Computed values

We ran r²SCAN+rVV10//rev-vdW-DF2 on the (102) face of rhodium silicide Rh2Si [Pnma] (outer planes as cut: Rh/Si/Si2/Si at depths of 0.0/0.2/0.4/0.6 Å, axes: 5.5 × 3.9 × 7.4 Å) (remark: not checked against measurements) and found that its surface energy (at mid-range chemical potentials) is 2.5 J/m².

We ran one-shot HSE06 on r²SCAN+rVV10 orbitals and geometries on a free-standing (110) film of 8 cation layers cut from polar orthorhombic (Pca21) ZrO2 (polar axis c, with 3 NH3 taken up on each face per 37 Å² cell) (remark: not checked against measurements) and found that its surface energy (mean of both faces, relative to the crystal and free NH3 at 0 K) is 0.3 J/m², its energy relative to the bulk monoclinic (P21/c) phase and free NH3 at 0 K is 156.0 meV per cation, its energy of the crystal that it was cut from relative to the bulk monoclinic (P21/c) phase is 62.4 meV per cation and its energy change from the bare film (per NH3 taken up, negative if favorable) is -0.935 eV.

We ran optB88-vdW//rev-vdW-DF2 on the (101) surface of Al3Ti [I4/mmm] (outer planes as cut: Ti/Al/Al/Al at depths of 0.0/0.9/1.8/2.6 Å, axes: 3.8 × 3.8 × 8.6 Å) (remark: not checked against measurements) and found that its surface energy (at mid-range chemical potentials) is 2.7 J/m².

We ran r²SCAN+rVV10 on a slab model of the tetragonal HfO2 (001) surface (P42/nmc, free-standing, 6 cation layers) (Miller indices refer to a 3.6 × 3.6 × 5.2 Å cell, 2×1 supercell, clean surfaces) (remark: not checked against measurements; it may have no barrier to the lower form; only metastable) and found that its surface energy (mean of both faces) is 1.8 J/m², its energy relative to the bulk monoclinic (P21/c) phase is 597.5 meV per cation, its energy above the lowest structure found for this film is 49 meV per cation and its magnitude of the difference between its faces' vacuum levels is 0.00 eV.

When a free-standing (001) film of 6 cation layers cut from tetragonal (P42/nmc) Hf0.5Zr0.5O2 (indexed on a 3.6 × 3.6 × 5.2 Å cell, Hf and Zr in alternate planes, at +1.5% biaxial strain, bare, held to its symmetry) is calculated with r²SCAN on r²SCAN+rVV10 geometries (remark: not checked against measurements; keeps its phase only while its symmetry is held), the surface energy (mean of both faces, relative to the equally strained crystal) is 1.4 J/m², the energy relative to the bulk monoclinic (P21/c) phase without strain is 528.6 meV per cation and the magnitude of the difference between its faces' vacuum levels is 0.00 eV.

We ran LDA on r²SCAN+rVV10 geometries on a free-standing (10-10) film of 6 cation layers cut from wurtzite (P63mc) ZnO (2×1 cell, with 2 HF taken up on each face per 34 Å² cell) (remark: not checked against measurements) and found that its surface energy (mean of both faces, relative to the crystal and free HF at 0 K) is -0.5 J/m², its energy relative to the bulk wurtzite (P63mc) phase and free HF at 0 K is -84.0 meV per cation and its energy change from the bare film (per HF taken up, negative if favorable) is -1.693 eV.

When a free-standing rutile (P42/mnm) SnO2(100) slab with 6 cation layers (2×1 supercell, 2 HCl adsorbed on each surface per 30 Å² cell) is calculated with PBEsol on r²SCAN+rVV10 geometries (remark: not checked against measurements), the surface energy (mean of both faces, relative to the crystal and free HCl at 0 K) is -0.4 J/m², the energy relative to the bulk rutile (P42/mnm) phase and free HCl at 0 K is -135.6 meV per cation and the energy change from the bare film (per HCl taken up, negative if favorable) is -1.609 eV.

When the (10-12) surface of NbSi2 [P6422] (outer planes as cut: Si/NbSi/Nb/NbSi at depths of 0.0/0.4/0.8/1.3 Å) is calculated with optB88-vdW//rev-vdW-DF2 (remark: not checked against measurements), the surface energy (at mid-range chemical potentials) is 2.5 J/m².